(0001) W$_{3}$Mn surface [#166], 3.6 Å film / DFT-LDA / total magnetic moment per atom 0.11 μ_B/atom
(0 0 1) FeSi-type osmium monosilicide surface, 4.8 Å film / HSE06 hybrid DFT / workfunction 5.30 eV